DFT results

AK13 predicts that KAgAlGaS$_4$ (space group I-4) has an ε$_∞$ (isotropic average) of 4.059 and a directionally averaged long-wavelength refractive index of 2.015.

PBEsol predicts that RbCdSbBr5Cl (space group P1) has an ε$_∞$ (isotropic average) of 3.643 and a directionally averaged long-wavelength refractive index of 1.909.

r2SCAN+D3(BJ) predicts that LaCS (space group C2/m) has an ε$_∞$ (isotropic average) of 5.867 and a directionally averaged long-wavelength refractive index of 2.422.

PBEsol predicts that KAgF$_2$ (potassium silver fluoride) (space group P6$_3$/mmc) (+1.5% (11-20) biaxial strain) has an ε$_∞$ (isotropic average) of 2.785 and a directionally averaged long-wavelength refractive index of 1.669.